With r²SCAN+rVV10, we obtain for layered hexagonal ZnO with buckling suppressed by constraint (clamped to the wurtzite phase's (0001) plane at -1% biaxial strain) a cell volume divided by the number of cation sites of 21.65 Å^3, a c/a of 1.536 and a mean of the two in-plane normal stresses (positive in tension) of -26.8 GPa.

Calculations on [CoCl2(H2O)4]⁺(aq) = [CoCl2(OH)(H2O)3](aq) + H⁺(aq) with PBE0-D3(BJ)/SMD//B3LYP-D4 with 12 explicit outer waters (remark: the same calculation in ωB97M-V/SMD missed its lab check; the method's mean absolute error on like measurements is 2.2 log units; a species often fell apart among outer waters) yield an acid ionization constant (pK_a) at 25 °C of 5.6.

Calculations on gaseous MoOCl(OEt) (name: chloro(ethoxo)oxomolybdenum) with binary-encounter-Bethe (BEB) theory on Hartree-Fock orbitals with an ωB97M-V threshold (remark: not checked against measurements; Hartree-Fock's electronic state may differ from DFT's) yield a total cross section for ionization by electron impact at 70 eV of 14.5 Å², a total cross section for ionization by electron impact at 100 eV of 14.5 Å², a total cross section for ionization by electron impact at 200 eV of 12.0 Å², a total cross section for ionization by electron impact at 500 eV of 7.25 Å² and a total cross section for ionization by electron impact at 1000 eV of 4.45 Å².

Calculations on near-interfacial V_O defect with one N atom added, a-Al2O3 on a-InGaZnO4 (5.1 Å into the amorphous Al2O3 from interface 2) with TASK (remark: one site in one model; shallow levels aren't counted; includes a wider rearrangement of the stack) yield an equilibrium trap charge state with EF at Ev of a-InGaZnO4 of 4 e and a stable charge state at the CBM of amorphous InGaZnO4 of -1 e.